Calculations on the neutral N self-interstitial (N_i) in Hf2CN in #166 (28-site supercell) with DFT-PBEsol yield a density of states N(E) averaged over approximately E_F ± 0.4 eV of 0.208 states/eV per atom. With AM05, we obtain for the (110) surface of B2 NiAl in Pm-3m (12.1 Å film) a density of states N(E) averaged over approximately E_F ± 0.2 eV of 0.476 states/eV per atom.